DFT results

r²SCAN+rVV10 shifted to the HSE06 gap gives K2CaZnP2 (space group Ibam) a theoretical energy difference ΔE (absorption onset minus band gap) of 0.39 eV, a direct optical absorption onset E$_{onset}$ at 10 μm⁻¹ of 2.67 eV, a direct contribution to the absorption coefficient at 589 nm of 0.00 per μm and an ideal solar cell efficiency for a 0.5 μm thick absorber with direct absorption only of 12.1 %.
r²SCAN shifted to the HSE06 gap predicts that orthorhombic Sr$_2$CmO$_4$ (space group #55) has a theoretical energy difference ΔE (absorption onset minus band gap) of 0.14 eV, a direct optical absorption onset E$_{onset}$ at 10 μm⁻¹ of 2.09 eV, a direct contribution to the absorption coefficient at 589 nm of 10 per μm and an ideal solar cell efficiency for a 0.5 μm thick absorber with direct absorption only of 21.3 %.
r²SCAN+rVV10 shifted to the HSE06 gap predicts that Fr2Ga2As2O (space group C2/m) has a theoretical energy difference ΔE (absorption onset minus band gap) of 0.33 eV, a direct optical absorption onset E$_{onset}$ at 10 μm⁻¹ of 2.75 eV, a direct contribution to the absorption coefficient at 589 nm of 3.9 per μm and an ideal solar cell efficiency for a 0.5 μm thick absorber with direct absorption only of 21.7 %.
r²SCAN+rVV10 shifted to the HSE06 gap gives triclinic ZnInAlTe$_3$Se (space group #1) a theoretical energy difference ΔE (absorption onset minus band gap) of 0.12 eV, a direct optical absorption onset E$_{onset}$ at 10 μm⁻¹ of 2.62 eV, a direct contribution to the absorption coefficient at 589 nm of 0.30 per μm and an ideal solar cell efficiency for a 0.5 μm thick absorber with direct absorption only of 18.0 %.
r²SCAN+rVV10 shifted to the HSE06 gap predicts that rhombohedral VHTe$_2$ (space group #160) has a theoretical energy difference ΔE (absorption onset minus band gap) of 0.48 eV, a direct optical absorption onset E$_{onset}$ at 10 μm⁻¹ of 1.78 eV, a direct contribution to the absorption coefficient at 589 nm of 49 per μm and an ideal solar cell efficiency for a 0.5 μm thick absorber with direct absorption only of 18.7 %.
r²SCAN shifted to the HSE06 gap gives orthorhombic CaPd$_3$O$_6$ (calcium palladium oxide) (space group #65) a theoretical energy difference ΔE (absorption onset minus band gap) of 0.31 eV, a direct optical absorption onset E$_{onset}$ at 10 μm⁻¹ of 1.87 eV, a direct contribution to the absorption coefficient at 589 nm of 9.2 per μm and an ideal solar cell efficiency for a 0.5 μm thick absorber with direct absorption only of 25.4 %.
r²SCAN shifted to the HSE06 gap gives triclinic CsAg$_2$(SeO$_3$)$_2$ (space group #2) a theoretical energy difference ΔE (absorption onset minus band gap) of 0.00 eV, a direct optical absorption onset E$_{onset}$ at 10 μm⁻¹ of 0.80 eV, a direct contribution to the absorption coefficient at 589 nm of 4.2 per μm and an ideal solar cell efficiency for a 0.5 μm thick absorber with direct absorption only of 25.4 %.
r²SCAN+rVV10 shifted to the HSE06 gap predicts that K2ZrAs2S6 (space group P-3) has a theoretical energy difference ΔE (absorption onset minus band gap) of 0.11 eV, a direct optical absorption onset E$_{onset}$ at 10 μm⁻¹ of 2.68 eV, a direct contribution to the absorption coefficient at 589 nm of 0.00 per μm and an ideal solar cell efficiency for a 0.5 μm thick absorber with direct absorption only of 8.8 %.
r²SCAN+rVV10 shifted to the HSE06 gap gives triclinic C$_4$H$_8$Br$_4$STe (space group #2) a theoretical energy difference ΔE (absorption onset minus band gap) of 0.03 eV, a direct optical absorption onset E$_{onset}$ at 10 μm⁻¹ of 2.86 eV, a direct contribution to the absorption coefficient at 589 nm of 0.00 per μm and an ideal solar cell efficiency for a 0.5 μm thick absorber with direct absorption only of 8.4 %.
r²SCAN+U shifted to the HSE06 gap gives CuMgMn4O8 (space group P1) a theoretical energy difference ΔE (absorption onset minus band gap) of 0.43 eV, a direct optical absorption onset E$_{onset}$ at 10 μm⁻¹ of 2.88 eV, a direct contribution to the absorption coefficient at 589 nm of 0.86 per μm and an ideal solar cell efficiency for a 0.5 μm thick absorber with direct absorption only of 15.0 %.
r²SCAN+rVV10 shifted to the HSE06 gap gives triclinic C$_{32}$H$_{28}$MnO$_{10}$ (space group #2) a theoretical energy difference ΔE (absorption onset minus band gap) of 0.32 eV, a direct optical absorption onset E$_{onset}$ at 10 μm⁻¹ of 3.46 eV, a direct contribution to the absorption coefficient at 589 nm of 0.00 per μm and an ideal solar cell efficiency for a 0.5 μm thick absorber with direct absorption only of 4.3 %.
r²SCAN shifted to the HSE06 gap predicts that monoclinic Na$_2$CdPuS$_4$ (sodium cadmium plutonium sulfide) (space group #10) has a theoretical energy difference ΔE (absorption onset minus band gap) of 0.16 eV, a direct optical absorption onset E$_{onset}$ at 10 μm⁻¹ of 2.04 eV, a direct contribution to the absorption coefficient at 589 nm of 12 per μm and an ideal solar cell efficiency for a 0.5 μm thick absorber with direct absorption only of 25.5 %.
r²SCAN shifted to the HSE06 gap predicts that PrP5 (space group P21/m) (remark: 4f levels left out) has a theoretical energy difference ΔE (absorption onset minus band gap) of 0.93 eV, a direct optical absorption onset E$_{onset}$ at 10 μm⁻¹ of 2.21 eV, a direct contribution to the absorption coefficient at 589 nm of 8.2 per μm and an ideal solar cell efficiency for a 0.5 μm thick absorber with direct absorption only of 6.6 %.
r²SCAN+rVV10 shifted to the HSE06 gap predicts that monoclinic Ba$_2$Sr$_3$CaTe$_6$ (barium strontium calcium telluride) (space group #12) has a theoretical energy difference ΔE (absorption onset minus band gap) of 0.63 eV, a direct optical absorption onset E$_{onset}$ at 10 μm⁻¹ of 3.10 eV, a direct contribution to the absorption coefficient at 589 nm of 0.00 per μm and an ideal solar cell efficiency for a 0.5 μm thick absorber with direct absorption only of 5.3 %.
r²SCAN+U shifted to the HSE06 gap gives monoclinic Cs$_3$CeAc$_2$O$_6$ (cesium cerium actinium oxide) (space group #12) a theoretical energy difference ΔE (absorption onset minus band gap) of 1.07 eV, a direct optical absorption onset E$_{onset}$ at 10 μm⁻¹ of 5.78 eV, a direct contribution to the absorption coefficient at 589 nm of 0.71 per μm and an ideal solar cell efficiency for a 0.5 μm thick absorber with direct absorption only of 15.4 %.
r²SCAN+rVV10 shifted to the HSE06 gap predicts that monoclinic PdHfSe$_2$ (palladium hafnium selenide) (space group #14) has a theoretical energy difference ΔE (absorption onset minus band gap) of 0.12 eV, a direct optical absorption onset E$_{onset}$ at 10 μm⁻¹ of 1.76 eV, a direct contribution to the absorption coefficient at 589 nm of 21 per μm and an ideal solar cell efficiency for a 0.5 μm thick absorber with direct absorption only of 27.1 %.